DFT results

hexagonal ZrTiSbP (P-6m2) | r2SCAN meta-GGA | mean net atomic charge of Zr from Bader analysis 1.58 e | mean net atomic charge of Ti from Bader analysis 1.40 e | mean net atomic charge of Sb from Bader analysis -1.16 e | mean net atomic charge of P from Bader analysis -1.82 e
Sc5IrPt2 (Pbam) | r2SCAN meta-GGA | Sc 3d projected DOS at the Fermi level (states/eV per Sc atom) 0.66 | Ir 5d projected DOS at the Fermi level (states/eV per Ir atom) 0.14 | Pt 5d projected DOS at the Fermi level (states/eV per Pt atom) 0.16
monoclinic TiFePt3 (C2/c) | r2SCAN meta-GGA | Ti 3d projected DOS at the Fermi level (states/eV per Ti atom) 0.90 | Fe 3d projected DOS at the Fermi level (states/eV per Fe atom) 0.86 | Pt 5d projected DOS at the Fermi level (states/eV per Pt atom) 0.34
tetragonal BaPdInSi2 (I4mm) | r2SCAN meta-GGA | E_form -0.47 eV per atom
orthorhombic SrGa2S4 (Cccm) | r2SCAN meta-GGA | zz component of the Sr electric-field-gradient tensor in its principal axis system 3.14 ×10²¹ V/m² | EFG asymmetry (Sr) 0.44 | Sr quadrupolar coupling constant C_Q (absolute value) 23.2 MHz | highest zero-field quadrupole resonance frequency of the Sr nuclei 3.80 MHz | zz component of the Ga electric-field-gradient tensor in its principal axis system -3.34 ×10²¹ V/m² | EFG asymmetry (Ga) 0.38
Sr2NiIr3As4 (P-4m2) | r2SCAN meta-GGA | mean net atomic charge of Sr from Bader analysis 1.40 e | mean net atomic charge of Ni from Bader analysis 0.08 e | mean net atomic charge of Ir from Bader analysis -0.73 e | mean net atomic charge of As from Bader analysis -0.17 e
Hf2MnB2 (P4/mbm) | r2SCAN meta-GGA | Bader volume averaged over Hf sites 12.1 Å3 | Bader volume averaged over Mn sites 13.8 Å3 | Bader volume averaged over B sites 11.7 Å3
trigonal CsErNb6Br18 (P-31c) | r²SCAN+rVV10 shifted to the HSE06 gap (remark: 4f levels left out) | calculated absorption threshold measured from the band-gap energy 0.00 eV | direct absorption onset at α = 10 μm⁻¹ 1.41 eV | α at 589 nm (direct transitions only) 0.00 per μm | ideal solar conversion efficiency of a 0.5 micron thick PV cell without phonon-assisted absorption 24.8 %
triclinic C12H14CoN4O5Se2 (P-1) | r²SCAN+rVV10 | number of 3d electrons per cobalt atom in filled states 7.2 | DOS-weighted average of E − E_VBM over occupied Co 3d states -2.06 eV | number of 2p electrons per carbon atom in filled states 2.5 | DOS-weighted average of E − E_VBM over occupied C 2p states -5.73 eV | number of 2p electrons per oxygen atom in filled states 4.8 | DOS-weighted average of E − E_VBM over occupied O 2p states -5.08 eV
monoclinic Sr5Ca2 (C2/m) | r2SCAN meta-GGA | plasma frequency ω_p 3.04 eV | rms band velocity at the Fermi level 4.68 ×10⁵ m/s | ρλ 27.2 ×10⁻¹⁶ Ω m² | ħω_p,min 2.86 eV | ω_p,max 3.17 eV | electrical resistivity times electron mean free path (ρ·λ) for transport along the best axis 25.6 ×10⁻¹⁶ Ω m²
tetragonal Hf2Ti4In2N (I4/mmm) | r2SCAN meta-GGA | zz component of the Hf electric-field-gradient tensor in its principal axis system -29.7 ×10²¹ V/m² | EFG asymmetry (Hf) 0.07 | Hf quadrupolar coupling constant C_Q (absolute value) 2420 MHz | highest zero-field quadrupole resonance frequency of the Hf nuclei 518 MHz | zz component of the Ti electric-field-gradient tensor in its principal axis system -7.96 ×10²¹ V/m² | EFG asymmetry (Ti) 0.05
cubic La4MgIn12 (Im-3m) | r2SCAN meta-GGA | density of states at the Fermi level 0.62 per eV per atom
monoclinic C30H30O6S2 (C2) | HSE06 hybrid DFT | calculated minimum vertical gap between the valence and conduction bands 4.50 eV | calculated band gap with SOC 4.45 eV
rhombohedral Nb2W5 (R-3m) | r2SCAN meta-GGA | Nb 4d projected DOS at the Fermi level (states/eV per Nb atom) 0.35 | W 5d projected DOS at the Fermi level (states/eV per W atom) 0.31
tetragonal Nb8Pt (I4/mmm) | r2SCAN meta-GGA | Bader volume averaged over Nb sites 17.0 Å3 | Bader volume averaged over Pt sites 22.5 Å3
rhombohedral MgHfSn2 (R-3m) | r2SCAN meta-GGA | optical absorption per unit volume of a small spherical particle in water between 400 and 700 nm 7.7 μm²/μm³ | optical absorption per unit volume of a small spherical particle in water between 700 and 1350 nm 3.7 μm²/μm³
Y4SnTe2Se (P2/m), 119Sn Mössbauer spectrum | r²SCAN+rVV10 | Sn Mössbauer isomer shift with respect to CaSnO3 or SnO2 1.86 mm/s | Sn quadrupole splitting -0.07 mm/s | zz component of the Sn electric-field-gradient tensor in its principal axis system 0.81 ×10²¹ V/m² | EFG asymmetry (Sn) 0.70
cubic Ba2GaSbO6 (Fm-3m) | r2SCAN meta-GGA | electron effective mass for density of states calculations 0.18 m_e | 300 K effective density of conduction-band states N_C 1.9e+18 cm⁻³ | energy separation to the next conduction band 4.57 eV | hole mass 1.9 m_e | valence band DOS mass 6.4 m_e | effective density of states in the valence band at 300 K 4.1e+20 cm⁻³
monoclinic RbAl(SO4)2 (C2/m) | HSE06 hybrid DFT | calculated minimum vertical gap between the valence and conduction bands 7.76 eV | calculated band gap with SOC 7.72 eV
tetragonal SrMgZnGa2 (I-4m2) | r2SCAN meta-GGA | mean interband ε″ (800–2500 nm) 15
tetragonal Sc2NbCu (P4/mmm) | r2SCAN meta-GGA | Nb quadrupolar coupling constant C_Q (absolute value) 10.4 MHz | highest zero-field quadrupole resonance frequency of the Nb nuclei 1.74 MHz | zz component of the Cu electric-field-gradient tensor in its principal axis system -0.57 ×10²¹ V/m² | EFG asymmetry (Cu) 0.00 | Cu quadrupolar coupling constant C_Q (absolute value) 3.01 MHz | highest zero-field quadrupole resonance frequency of the Cu nuclei 1.51 MHz
tetragonal NbVRh2 (P4/mmm) | r2SCAN meta-GGA | V quadrupolar coupling constant C_Q (absolute value) 0.908 MHz | highest zero-field quadrupole resonance frequency of the V nuclei 0.193 MHz | zz component of the Rh electric-field-gradient tensor in its principal axis system 3.74 ×10²¹ V/m² | EFG asymmetry (Rh) 0.36
KNaAsSe3 (Cmcm) | r²SCAN+rVV10 | absorptive part of the interband relative permittivity at 3 eV 2.0 | absorptive part of the interband relative permittivity at 5 eV 5.4
tetragonal HoAgSe2 (I41md) | r2SCAN meta-GGA (remark: 4f levels left out) | dE_g/dP 5.0 meV/GPa | calculated volumetric deformation potential of the energy gap -0.28 eV | bulk modulus under hydrostatic loading 54.7 GPa